DFT results

| crystal | symmetry | method | result |
|---|---|---|---|
| Ca3LaZn4 | P4/mmm | DFT-r2SCAN | average net Bader charge per Ca atom 1.29 e; average net Bader charge per La atom 1.11 e; average net Bader charge per Zn atom -1.25 e |
| Ba6Pd2PtAu | R3 | DFT-r2SCAN | average net Bader charge per Ba atom 1.05 e; average net Bader charge per Pd atom -1.58 e; average net Bader charge per Pt atom -1.75 e; average net Bader charge per Au atom -1.42 e |
| Pb3HgI6Br2 | C2/m | r²SCAN+rVV10 | average net Bader charge per Pb atom 1.08 e; average net Bader charge per Hg atom 0.55 e; average net Bader charge per I atom -0.42 e; average net Bader charge per Br atom -0.62 e |
| Au5Zn5Ga2 | P-1 | DFT-r2SCAN | average net Bader charge per Au atom -0.73 e; average net Bader charge per Zn atom 0.52 e; average net Bader charge per Ga atom 0.54 e |
| RbAgPuSe2S | P21/m | r²SCAN+rVV10 | average net Bader charge per Rb atom 0.82 e; average net Bader charge per Ag atom 0.21 e; average net Bader charge per Pu atom 1.86 e; average net Bader charge per Se atom -0.89 e; average net Bader charge per S atom -1.12 e |
| Bi6ZnO8(SO4)2 | C2 | DFT-r2SCAN | average net Bader charge per Bi atom 1.98 e; average net Bader charge per Zn atom 1.39 e; average net Bader charge per S atom 4.05 e; average net Bader charge per O atom -1.34 e |
| La2C2O | C2/c | DFT-r2SCAN | average net Bader charge per La atom 1.80 e; average net Bader charge per C atom -1.08 e; average net Bader charge per O atom -1.44 e |
| La2Ni3RhGe4 | P-4m2 | DFT-r2SCAN | average net Bader charge per La atom 1.55 e; average net Bader charge per Ni atom -0.41 e; average net Bader charge per Rh atom -0.73 e; average net Bader charge per Ge atom -0.29 e |
| NH4W(N2H5)S4 | Pnma | r²SCAN+rVV10 | average net Bader charge per W atom 1.81 e; average net Bader charge per N atom -0.90 e; average net Bader charge per H atom 0.47 e; average net Bader charge per S atom -0.84 e |
| Mo6Cr7 | R-3m | DFT-r2SCAN | average net Bader charge per Mo atom 0.05 e; average net Bader charge per Cr atom -0.04 e |
| LaNiO3 | Pnma | r²SCAN+U | average net Bader charge per La atom 2.17 e; average net Bader charge per Ni atom 1.44 e; average net Bader charge per O atom -1.20 e |
| Gd3Os4Ge13 | Pm-3n | DFT-r2SCAN | average net Bader charge per Gd atom 1.63 e; average net Bader charge per Os atom -0.98 e; average net Bader charge per Ge atom -0.08 e |
| Hf3Ga3Al | Cmcm | DFT-r2SCAN | average net Bader charge per Hf atom 1.33 e; average net Bader charge per Ga atom -1.64 e; average net Bader charge per Al atom 0.92 e |
| CsCdMnCl5 | C2/c | r²SCAN+U+rVV10 | average net Bader charge per Cs atom 0.88 e; average net Bader charge per Cd atom 1.24 e; average net Bader charge per Mn atom 1.42 e; average net Bader charge per Cl atom -0.71 e |
| Nb3Mn | Fm-3m | DFT-r2SCAN | average net Bader charge per Nb atom 0.12 e; average net Bader charge per Mn atom -0.37 e |
| La3Ni4Zn2 | C2/m | DFT-r2SCAN | average net Bader charge per La atom 1.22 e; average net Bader charge per Ni atom -0.77 e; average net Bader charge per Zn atom -0.29 e |
| Sc8AsSe3S4 | R-3m | DFT-r2SCAN | average net Bader charge per Sc atom 1.62 e; average net Bader charge per As atom -1.81 e; average net Bader charge per Se atom -1.45 e; average net Bader charge per S atom -1.69 e |
| CuPtO2 | Pmmm | r²SCAN+U | average net Bader charge per Cu atom 1.00 e; average net Bader charge per Pt atom 0.97 e; average net Bader charge per O atom -0.98 e |
| Ti5NbSn2 | I4/mmm | DFT-r2SCAN | average net Bader charge per Ti atom 0.68 e; average net Bader charge per Nb atom -0.88 e; average net Bader charge per Sn atom -1.26 e |
| La5AgZn4 | P4/mmm | DFT-r2SCAN | average net Bader charge per La atom 1.15 e; average net Bader charge per Ag atom -1.24 e; average net Bader charge per Zn atom -1.13 e |
| CsRu2As2 | I4/mmm | DFT-r2SCAN | average net Bader charge per Cs atom 0.75 e; average net Bader charge per Ru atom -0.05 e; average net Bader charge per As atom -0.32 e |
| HfTiRh2Bi2 | Pm | DFT-r2SCAN | average net Bader charge per Hf atom 1.66 e; average net Bader charge per Ti atom 1.43 e; average net Bader charge per Rh atom -1.34 e; average net Bader charge per Bi atom -0.21 e |
| ScIn3S6 | R3 | DFT-r2SCAN | average net Bader charge per Sc atom 1.90 e; average net Bader charge per In atom 1.47 e; average net Bader charge per S atom -1.05 e |
| La6Mg2CoN | I4/m | DFT-r2SCAN | average net Bader charge per La atom 0.91 e; average net Bader charge per Mg atom -1.01 e; average net Bader charge per Co atom -1.61 e; average net Bader charge per N atom -1.81 e |